We ran LDA on a thin (110)-oriented layer of wolfram (W) (about 11 Å thick) and found that its density of states within about 0.2 eV of the Fermi level is 0.739 states/eV per atom.
We ran GGA-PBEsol on a PdNiGeSi(110) slab (space group Pmm2, no. 25) (9.3 Å film) and found that its work function is 4.78 eV.
When neutral antisite Al on the Li sublattice (Al_Li) in LiRhAl₂ (space group I4/mmm, no. 139) (under +2% of biaxial strain in the (001) plane, 32-atom cell) is calculated with GGA-PBEsol, the mean outward shift of the defect site's first shell of neighbours is 0.021 Å and the largest shift of a host atom is 0.106 Å.
When a (10-10) film of ZnSe (about 14 Å thick) is calculated with GGA-PBEsol, the lattice constant a is 3.974 Å, the lattice constant b is 6.530 Å, the mean distance to the nearest neighbour is 2.402 Å and the height between the outermost atoms is 11.89 Å.
When a 2D sheet of H₂NiO₂ (space group P3̄m1, no. 164) (3 layers) is calculated with r²SCAN+rVV10, the electron affinity is 0.90 eV.
When the (11-20) surface of SrZn2As2 (space group P-3m1) (6.4 Å film) is calculated with GLLB-SC, the theoretical band gap is 1.55 eV.
When Ge incorporated on the Sb sublattice (Ge_Sb) in zinc tin antimonide (ZnSnSb₂) (space group I4̄2d, no. 122) (1 in 16) is calculated with r²SCAN (remark: doubtful), the substitution energy is 0.58 eV.
We ran GGA-PBE on an In₃GaTe₄(100) slab (space group I4̄2m, no. 121) (4.1 Å film) and found that its electron affinity is 4.14 eV.